r2SCAN on a learned potential's paths run on orthorhombic LaGaO3 [Pnma], La migration by the vacancy mechanism, charge: 3, path: the easiest that leads in all three directions finished: E_m (3D) = 3.83 eV
HSE06 run on 4H-SiC [P63mc], interstitial Ni (remark: further charges may be stable) finished: free-to-bound emission linewidth at 300 K (electron capture in charge state +1) = 0.46 eV
r2SCAN run on tetragonal LaCuOSe [P4/nmm] finished: distance to the convex hull = 0.0 meV/atom, cohesive energy E_c = 5.52 eV/atom, ρ_calc = 6.81 g/cc
r2SCAN+U run on CaV₀.₇₅Sc₁.₂₅O₄ [P2₁/c], random alloy finished: ΔE_f = -3.40 eV/atom
r2SCAN with HSE06 band edges run on marcasite-type OsTe₂, selenium replacing tellurium, growth conditions most conducive to defect formation finished: formation energy in the +2 charge state with the Fermi level at the valence band maximum = 1.11 eV, formation energy in the +1 charge state with the Fermi level at the valence band maximum = 0.67 eV, formation energy in the 0 charge state with the Fermi level at the valence band maximum = 0.31 eV
r2SCAN run on tetragonal intermetallic UPb (101) [I4₁/amd], outermost layer U, subsurface Pb finished: surface relaxation Δz of the outer U atoms (relative to the slab center, outward positive) = -0.65 angstrom
r2SCAN run on tetragonal intermetallic ZrPd₂Pt₅ (101) [I4/mmm], outermost layer half a plane of Pt, subsurface Pt and Pd finished: isotropic part of the surface stress tensor (positive for tension) = 1.8 N/m
r2SCAN run on rhombohedral Hf₂CN (0001) [R-3m], outermost layer half a plane of N, subsurface Hf finished: work function φ = 5.04 eV
HSE06 run on monoclinic magnesium zinc telluride MgZn₂Te₃ (010) [Cc], outermost layer MgZnTe₂, subsurface ZnTe, from the bulk band edges finished: E_vac − E_CBM = 3.24 eV
r2SCAN run on Heusler Fe₂VSn (111), outermost layer half a plane of Sn, subsurface Fe finished: work function φ = 4.47 eV
DD-RSH-CAM run on orthorhombic calcium gallium arsenide Ca₅Ga₂As₆ [Pbam], tellurium replacing arsenic, Wyckoff position 4h (0.16, 0.1, 0.5) (remark: further charges may be stable) finished: (+/-) CTL above the VBM = 0.67 eV, (+/-) CTL below the CBM = 0.09 eV
HSE06 run on monoclinic lutetium tungsten oxide Lu₂WO₆ (001) [P2/c], outermost layer half a plane of Lu, subsurface 2 O, from the bulk band edges finished: VBM depth below vacuum = 7.32 eV
r2SCAN+rVV10 run on monoclinic platinum vanadium sulfide PtV₂S₆ [C2/m] finished: E_exf per unit area = 25.4 meV/Å², E_exfoliation = 77 meV/atom, monolayer density of states at the Fermi level = 0.21 per eV per atom, single-layer band overlap = 0.24 eV, work function W of the 2D sheet = 5.65 eV
r2SCAN+U run on HfVF6 [Fm-3m], (100) surface, ending in half a plane of F over HfVF4, 2 F and HfVF4 finished: γ_surf = 0.47 J/m2
r2SCAN run on triclinic barium iridium oxide BaIrO₅ [P-1] finished: distance to the convex hull = 127 meV/atom, cohesive energy E_c = 4.63 eV/atom, ρ_calc = 7.02 g/cc, E_form (SOC) = -1.306 eV/atom
r2SCAN+U run on 6H-A Ba₃NiSb₂O₉ finished: magnetization M = 0.00 μ_B/atom
HSE06 run on cubic perovskite KNiF₃ (210), outermost layer NiF₂, subsurface KF, from the bulk band edges finished: E_vac − E_CBM = 1.39 eV
r2SCAN+rVV10 with HSE06 band edges run on tetragonal rubidium tin bromide RbSn₂Br₅ [I4/mcm], tin vacancy, growth conditions most conducive to defect formation (remark: further charges may be stable) finished: formation energy in the 0 charge state with the Fermi level at the valence band maximum = 1.69 eV, formation energy in the -1 charge state with the Fermi level at the valence band maximum = 2.56 eV, formation energy in the -2 charge state with the Fermi level at the valence band maximum = 3.57 eV
r2SCAN run on cubic magnesium zinc selenide MgZn₃Se₄ (110) [P-43m], outermost layer Zn₂Se₂, subsurface MgZnSe₂, from the bulk band edges finished: E_vac − E_CBM = 4.13 eV
r2SCAN run on monoclinic HfO₂, complex formed by tin replacing hafnium and an interstitial nitrogen atom (remark: N_i(-3) can rearrange into a lower defect; the host may rearrange around N_i(-3); N_i can rearrange into a lower defect) finished: pairing energy (positive = bound) for (Sn_Hf-Nᵢ)³⁻ from Sn_Hf⁰ + Nᵢ³⁻ = 0.15 eV
r2SCAN with HSE06 band edges run on Mg2Si2AsP3 [C2], C on P's site, site 2b at 0 0.72 0.5 finished: (0/-) CTL above the VBM = 0.09 eV, (0/-) CTL below the CBM = 1.84 eV
r2SCAN with HSE06 band edges run on geikielite (MgTiO₃), aluminum replacing magnesium (remark: further charges may be stable) finished: (+/0) CTL above the VBM = 4.34 eV, (+/0) CTL below the CBM = 0.97 eV
HSE06 run on 2H-WSe₂, interstitial hydrogen atom finished: emission bandwidth at 300 K for hole capture by a center of charge 0 = 0.37 eV
r2SCAN run on monoclinic ZrO₂, complex formed by carbon replacing oxygen and magnesium replacing zirconium finished: pairing energy (positive = bound) for (C_O-Mg_Zr)⁰ from C_O²⁺ + Mg_Zr²⁻ = 1.78 eV, pairing energy (positive = bound) for (C_O-Mg_Zr)²⁻ from C_O⁰ + Mg_Zr²⁻ = 0.49 eV, pairing energy (positive = bound) for (C_O-Mg_Zr)⁴⁻ from C_O²⁻ + Mg_Zr²⁻ = -1.27 eV
r2SCAN+rVV10 run on La3InTe2 [Immm], (001) surface, ending in LaTe over LaIn finished: surface relaxation Δz of the outer Te atoms (relative to the slab center, outward positive) = 0.06 angstrom, surface relaxation Δz of the outer La atoms (relative to the slab center, outward positive) = -0.20 angstrom
HSE06 run on monoclinic hafnium zirconium oxide HfZrO₄ [Pc], complex formed by aluminum replacing hafnium and aluminum replacing zirconium, chemically ordered alloy finished: net spin moment at charge -2 = 0 Bohr magnetons
HSE06 run on alpha-Al₂O₃ [R-3c], complex formed by carbon replacing aluminum and nitrogen replacing oxygen (remark: C_Al–N_O(+4) has rearranged away from the named sites) finished: net spin moment at charge +4 = 0 Bohr magnetons
HSE06 run on monoclinic TbO(OH), (001) surface, outermost layer O, subsurface H, from the bulk band edges (remark: 4f levels left out) finished: VBM depth below vacuum = 5.57 eV
r2SCAN+rVV10 run on cubic indium aluminum arsenide In₇AlAs₈ [F-43m] finished: distance to the convex hull = 8 meV/atom, cohesive energy E_c = 3.31 eV/atom, ρ_calc = 5.42 g/cc
r2SCAN run on C15 HfCo₂ (100) [Fd-3m], outermost layer 2 Co, subsurface Hf finished: work function φ = 4.20 eV
r2SCAN run on TaNiGa [F-43m], (110) surface, ending in TaNiGa over TaNiGa finished: surface relaxation Δz of the outer Ta atoms (relative to the slab center, outward positive) = -0.05 angstrom, surface relaxation Δz of the outer Ni atoms (relative to the slab center, outward positive) = -0.07 angstrom, surface relaxation Δz of the outer Ga atoms (relative to the slab center, outward positive) = -0.04 angstrom
r2SCAN run on orthorhombic tin oxide SnO₂ (010) [Pbcn], outermost layer 2 O, subsurface 2 Sn, from the bulk band edges finished: E_vac − E_CBM = 5.71 eV [expt.: SnO2 (phase not stated): electron affinity = 4.3 eV (conduction band minimum relative to vacuum)]